DFT results

r²SCAN gives Al on Si's site next to C on Si's site in 3C-SiC (F-43m) (3C polytype, charge -1, Cs symmetry, local vibrational mode: the 3rd highest of 4, in a phonon gap) (remark: its lab check passed, but had no case like this) an isotope shift of the harmonic wavenumber (¹³C in place of ¹²C at the defect's C) of -3.3 cm-1. r²SCAN gives a B dopant on a Ga site next to a Mn dopant on a Ga site in GaN (gallium nitride) (charge +1, C1 symmetry, local vibrational mode: the 2nd highest of 10) (remark: may lie within the host's longitudinal optical band) an isotope shift of the harmonic wavenumber (¹⁰B in place of ¹¹B at the defect's B) of 14.6 cm-1. r²SCAN predicts that a H interstitial defect next to a H interstitial defect in CuAu-I ordered In0.5Ga0.5As (In and Ga in alternate (001) planes (the real alloy is mostly random), charge 0, Cs symmetry, local vibrational mode: the highest of 4, mainly a stretch of H-H) has an isotope shift of the harmonic wavenumber (D in place of H at both of the defect's H) of -1226.7 cm-1 and a harmonic H/D wavenumber ratio (D in place of H at both of the defect's H) of 1.414. r²SCAN gives a C dopant on an As site next to a Se dopant on an As site in GaAs (gallium arsenide) (charge 0, Cs symmetry, local vibrational mode: the 3rd highest of 3, mainly a stretch of Ga-C) an isotope shift of the harmonic wavenumber (¹³C in place of ¹²C at the defect's C) of -20.1 cm-1. r²SCAN gives Hf on Zr's site next to Si on Zr's site in monoclinic ZrO2 (P21/c) (charge 0, C1 symmetry, local vibrational mode: the 2nd highest of 3) (remark: its lab check passed, but had no case like this; the structure may be metastable in r2SCAN; may lie within the host's longitudinal optical band) an isotope shift of the harmonic wavenumber (³⁰Si in place of ²⁸Si at the defect's Si) of -4.8 cm-1. r²SCAN gives a Mg dopant on a Hf site next to a Si dopant on a Hf site in ordered Hf0.5Zr0.5O2 (#7) (polar orthorhombic phase, Hf and Zr in alternate (001) planes, charge -2, C1 symmetry, local vibrational mode: the 2nd highest of 3) (remark: its lab check passed, but had no case like this) an isotope shift of the harmonic wavenumber (³⁰Si in place of ²⁸Si at the defect's Si) of -10.3 cm-1 and an isotope shift of the harmonic wavenumber (¹⁸O in place of ¹⁶O at an O 1.64 Å from the defect's Si) of -16.2 cm-1. r²SCAN predicts that a P dopant on a Si site next to a P dopant on a Si site in sinoite (disilicon dinitride oxide) (charge 0, C1 symmetry, local vibrational mode: the highest of 2, mainly a stretch of N-P) (remark: its lab check passed, but had no case like this) has an isotope shift of the harmonic wavenumber (¹⁵N in place of ¹⁴N at an N 1.53 Å from the defect's P) of -32.0 cm-1. r²SCAN gives a La dopant on a Hf site next to a Si dopant on a Hf site in baddeleyite-type hafnium oxide (charge -1, C1 symmetry, local vibrational mode: the highest of 3, mainly a stretch of O-Si) (remark: its lab check passed, but had no case like this; the structure may be metastable in r2SCAN) an isotope shift of the harmonic wavenumber (³⁰Si in place of ²⁸Si at the defect's Si) of -5.0 cm-1 and an isotope shift of the harmonic wavenumber (¹⁸O in place of ¹⁶O at an O 1.63 Å from the defect's Si) of -39.4 cm-1.